| formula | symmetry | system | method | remark | result |
|---|---|---|---|---|---|
| diamond-cubic Ge | No. 227 | Ru interstitial defect | HSE06 | an unsure finite-size correction; a lower state may be missing; a charge may not be stable; this method missed its lab check on levels | zero-phonon transition energy for electron capture by the q = 0 defect 0.38 eV; Franck–Condon shift for electron capture at charge 0 0.30 eV; average phonon energy for electron capture in charge state 0 16 meV; lower-bound estimate of the Huang–Rhys parameter S for electron trapping in charge state 0 18.5; classical activation energy for non-radiative electron capture by a centre of charge 0 0.01 eV |
| tetragonal BaTiO3 | - | Rh atom occupying a Ti lattice site | HSE06 | the perfect host is probably unstable at 0 K; a charge may not be stable | zero-phonon transition energy for electron capture by the q = 0 defect 2.29 eV; Franck–Condon shift for electron capture at charge 0 0.88 eV; average phonon energy for electron capture in charge state 0 78 meV; lower-bound estimate of the Huang–Rhys parameter S for electron trapping in charge state 0 11.2; classical activation energy for non-radiative electron capture by a centre of charge 0 0.57 eV; peak emission energy E_em for electron capture at charge 0 (if radiative) 1.42 eV |
| h-BN | P63/mmc | La on B's site | r2SCAN+rVV10 with HSE06 band edges | the carriers may be the host's own | zero-phonon transition energy for electron capture by the q = +1 defect 4.52 eV; Franck–Condon shift for electron capture at charge +1 0.64 eV; average phonon energy for electron capture in charge state +1 104 meV; classical activation energy for non-radiative electron capture by a centre of charge +1 5.94 eV; emission FWHM at 300 K for electron capture in charge state +1 0.62 eV |
| ZnInGaO4 | No. 160 | Ti interstitial defect | DD-RSH-CAM | a lower state may be missing; a less sure level; the guest may have taken a host atom's site; this method missed its lab check on levels | E_ZPL (hole capture, initial charge +3) 3.25 eV; structural relaxation energy after a defect of charge +3 captures a hole 1.34 eV; mean phonon energy E_ph for capture of a hole by the +3 charge state 72 meV; lower limit of the Huang-Rhys parameter for hole capture at q = +3 18.7; classical hole capture barrier from the configuration coordinate diagram (initial charge +3) 0.68 eV; PL peak position for radiative hole capture by the +3 charge state 1.91 eV |
| HfZrO4 | Cmmm | Sb on Hf's site | r2SCAN with HSE06 band edges | this method missed its lab check on levels | E_ZPL (hole capture, initial charge -1) 2.97 eV; structural relaxation energy after a defect of charge -1 captures a hole 1.10 eV; mean phonon energy E_ph for capture of a hole by the -1 charge state 68 meV; lower limit of the Huang-Rhys parameter for hole capture at q = -1 16.2; classical hole capture barrier from the configuration coordinate diagram (initial charge -1) 0.80 eV; FWHM at 300 K of the luminescence from hole capture by a centre of charge -1 0.69 eV |
| C-type Dy2O3 | - | W atom occupying a Dy lattice site, Wyckoff 8a site, 6-fold coordinated by O, mean neighbour distance 2.28 Å | HSE06 | - | zero-phonon transition energy for electron capture by the q = +3 defect 2.76 eV; Franck–Condon shift for electron capture at charge +3 1.07 eV; average phonon energy for electron capture in charge state +3 82 meV; lower-bound estimate of the Huang–Rhys parameter S for electron trapping in charge state +3 13.1; classical activation energy for non-radiative electron capture by a centre of charge +3 0.66 eV; peak emission energy E_em for electron capture at charge +3 (if radiative) 1.69 eV |
| bixbyite In2O3 | No. 206 | Ba atom occupying an In lattice site, Wyckoff 8a site, 6-fold coordinated by O, mean neighbour distance 2.18 Å | r2SCAN with HSE06 band edges + a polaron self-interaction correction | this method missed its lab check on levels | zero-phonon transition energy for electron capture by the q = 0 defect 1.57 eV; Franck–Condon shift for electron capture at charge 0 0.82 eV; average phonon energy for electron capture in charge state 0 51 meV; lower-bound estimate of the Huang–Rhys parameter S for electron trapping in charge state 0 16.2; classical activation energy for non-radiative electron capture by a centre of charge 0 0.17 eV; emission FWHM at 300 K for electron capture in charge state 0 0.55 eV |
| β-MoSi2 | P6222 | interstitial Na | r2SCAN with HSE06 band edges | an unsure finite-size correction; the carriers may be the host's own; a lower state may be missing; this method missed its lab check on levels | zero-phonon transition energy for electron capture by the q = +1 defect 0.30 eV; Franck–Condon shift for electron capture at charge +1 0.09 eV; emission FWHM at 300 K for electron capture in charge state +1 0.16 eV |